formula & space group & system & functional & remark & result \\
\hline
PtPdSe4 & P2/m & neutral Pt vacancy, 24-atom cell, from the pure elements & r²SCAN & doubtful: it includes the strain energy of another functional's geometry & energy of formation 2.8 eV \\
rhombohedral ordered Ga$_{0.5}$Al$_{1.5}$O$_3$ & R3, #146 & neutral point defect V$_{\mathrm{Al}}$ (site 1 of 3), supercell size: 40 atoms & PBEsol & - & total spin magnetic moment of the cell 2.999 Bohr magnetons; largest local spin magnetic moment μ$_{spin}$ 0.336 Bohr magnetons \\